Computed values

SrCaGe in F-43m
functional: DFT (PBEsol)
formation energy: -0.6 eV per atom

Ag$_{3}$AlGa$_{2}$O$_{6}$ in C2/m, #12
functional: PBEsol+D3(BJ)
remark: doubtful: it includes the strain energy of another functional's geometry
formation energy: -1.6 eV per atom

Pb$_{2}$CdS$_{2}$Se in P-3m1, #164
functional: DFT (PBEsol)
formation energy: -0.5 eV per atom

CaLa$_{2}$Ir in R3m, #160
functional: HSE06 hybrid DFT
formation energy: -0.5 eV per atom